Calculated properties

| crystal | space group | system | method | remark | result |
|---|---|---|---|---|---|
| cubic AlSb | F-43m | Al primary knock-on atom (PKA), individual trajectory, 144-atom cell, T = 0 K, struck atom bound to 4 Sb atoms and given 24.8 eV of kinetic energy, directed about 3° from [-1-1-1] and 68° from the direction of a bonding partner, Sb atom 4.6 Å forward along the recoil axis at a lateral offset of 2.3 Å | r²SCAN molecular dynamics | - | ΔE_pot at 35.62 fs (relative to the pristine crystal) 6.47 eV; ΔE_pot at 54.31 fs (relative to the pristine crystal) 17.38 eV; ΔE_pot at 80.8 fs (relative to the pristine crystal) 9.42 eV; ΔE_pot at 120.89 fs (relative to the pristine crystal) 9.30 eV; ΔE_pot at 179.8 fs (relative to the pristine crystal) 11.52 eV; ΔE_pot at 271 fs (relative to the pristine crystal) 16.77 eV |
| cubic BN | F-43m | B primary knock-on atom (PKA), individual trajectory, 184-atom cell, T = 0 K, struck atom bound to 4 N atoms and given 39.1 eV of kinetic energy, directed about 3° from [111] and 3° from the direction of a bonding partner, N atom 1.6 Å forward along the recoil axis at a lateral offset of 0.1 Å | r²SCAN molecular dynamics | - | ΔE_pot at 2.13 fs (relative to the pristine crystal) 9.52 eV; ΔE_pot at 3 fs (relative to the pristine crystal) 21.28 eV; ΔE_pot at 4.51 fs (relative to the pristine crystal) 17.30 eV; ΔE_pot at 6.9 fs (relative to the pristine crystal) 10.10 eV; ΔE_pot at 10.52 fs (relative to the pristine crystal) 20.03 eV; ΔE_pot at 15.48 fs (relative to the pristine crystal) 25.32 eV |
| hexagonal GaN | P63mc | N primary knock-on atom (PKA), WZ, 4 bonds to Ga, 192-atom cell, 0 K, knock-on ≈3° off [000-1], 3° from head-on with a bonded atom, impact parameter b = 0.1 Å to Ga 1.9 Å ahead, E_PKA = 74 eV, single run | r²SCAN | not checked against measurements; the pseudopotentials are a few % off in the closest collision | maximum potential energy along the trajectory relative to the perfect crystal 61.40 eV |
| MoS2 | - | S primary knock-on atom (PKA), 2H polytype, coordination 3 to Mo, 150-atom box at 0 K, r2SCAN+rVV10-relaxed lattice, recoil direction about 3° from [0001], 47° away from a neighbour bond, impact parameter 0.2 Å relative to the S atom 3.1 Å ahead, single 32.6 eV recoil trajectory | HSE06 on r²SCAN geometries | not checked against measurements | maximum potential energy along the trajectory relative to the perfect crystal 24.80 eV |
| Si3N4 | - | Si primary knock-on atom (PKA), β-Si3N4 structure, PKA coordinated by 4 N, 182-atom supercell, 0 K, recoil direction ~3° from [0001] and 31° from the direction to a bonded neighbor, impact parameter 0.1 Å with the Si atom 2.9 Å ahead, single trajectory at a PKA energy of 106 eV | r²SCAN molecular dynamics | - | ΔE_pot at 3.35 fs (relative to the pristine crystal) 19.23 eV; ΔE_pot at 5.15 fs (relative to the pristine crystal) 23.66 eV; ΔE_pot at 7.16 fs (relative to the pristine crystal) 37.87 eV; ΔE_pot at 10.86 fs (relative to the pristine crystal) 40.48 eV; ΔE_pot at 16.69 fs (relative to the pristine crystal) 33.92 eV; ΔE_pot at 24.59 fs (relative to the pristine crystal) 48.86 eV |
| ZnGaInO4 | - | O primary knock-on atom (PKA), layered, Ga/Zn-ordered structure, axes b < a < c, bonded to 2 Ga and 2 Zn, 182-atom cell at 0 K, kicked about 3° off [010], 33° from pointing at a bonded neighbour, on a line that passes 0.2 Å from the O atom 3.3 Å ahead, one trajectory after a recoil of 17.2 eV | HSE06 on r²SCAN geometries | not checked against measurements; may be off, as a trajectory didn't conserve energy well; may depend on the k-points and the cell's size | maximum potential energy along the trajectory relative to the perfect crystal 13.44 eV |
| SiC | P63mc | recoiling Si atom, 4H polytype, on one of the polytype's inequivalent sites, bonded to 4 C, 192-atom cell at 0 K, kicked about 3° off [11-20], 37° from pointing at a bonded neighbour, on a line that passes 0.2 Å from the Si atom 3.1 Å ahead, one trajectory after a recoil of 56.3 eV | r²SCAN | not checked against measurements | maximum potential energy along the trajectory relative to the perfect crystal 44.66 eV |
| GaP | F-43m | recoiling P atom, bonded to 4 Ga, 144-atom cell at 0 K, kicked along [0.75 0.4 1], 54° from pointing at a bonded neighbour, on a line that passes 1.3 Å from the P atom 3.6 Å ahead, one trajectory after a recoil of 14.3 eV | PBEsol on r²SCAN geometries | not checked against measurements | maximum potential energy along the trajectory relative to the perfect crystal 10.82 eV |
| SiO2 | - | O primary knock-on atom (PKA), α-quartz lattice, CN = 2 (Si), N_atoms = 180, T = 0 K, angle of recoil to one of the atom's bond axes (toward that neighbor) ≈ 3°, to an outward bond vector = 3°, to the c axis = 71°, impact parameter b = 0.1 Å for Si at 1.6 Å along the recoil direction, E_PKA = 51.4 eV, single run | PBEsol on r²SCAN geometries | not checked against measurements; the pseudopotentials are a few % off in the closest collision | maximum potential energy along the trajectory relative to the perfect crystal 35.16 eV |
| GaInAs2 | - | As primary knock-on atom (PKA), CuAu-ordered zinc-blende lattice, recoiling atom coordinated by 2 Ga and 2 In, 144-atom supercell at 0 K, launched along [1 -0.47 -0.69] (56° from the nearest bonded neighbour), 1.2 Å impact parameter on the In atom 4.8 Å ahead, one trajectory, recoil energy 13.1 eV | RPBE on r²SCAN geometries | not checked against measurements | maximum potential energy along the trajectory relative to the perfect crystal 9.24 eV |
| AlF3 | - | recoiling Al atom, α-AlF3 structure, bonded to 6 F, 176-atom cell at 0 K, kicked along [1 -0.14 -0.86 -0.18], 22° from pointing at a bonded neighbour, on a line that passes 0.5 Å from the F atom 4.1 Å ahead, one trajectory after a recoil of 56.3 eV | r²SCAN molecular dynamics | - | ΔE_pot at 3.37 fs (relative to the pristine crystal) 9.14 eV; ΔE_pot at 5.11 fs (relative to the pristine crystal) 18.98 eV; ΔE_pot at 7.07 fs (relative to the pristine crystal) 13.63 eV; ΔE_pot at 10.78 fs (relative to the pristine crystal) 15.24 eV; ΔE_pot at 16.58 fs (relative to the pristine crystal) 23.00 eV; ΔE_pot at 24.55 fs (relative to the pristine crystal) 21.62 eV |
| WS2 | - | recoiling S atom, 2H polytype, bonded to 3 W, 150-atom cell at 0 K, at r2SCAN+rVV10's lattice, kicked about 3° off [0001], 47° from pointing at a bonded neighbour, on a line that passes 0.2 Å from the S atom 3.1 Å ahead, one trajectory after a recoil of 35.7 eV | RPBE on r²SCAN geometries | not checked against measurements; may be off, as a trajectory didn't conserve energy well | maximum potential energy along the trajectory relative to the perfect crystal 29.01 eV |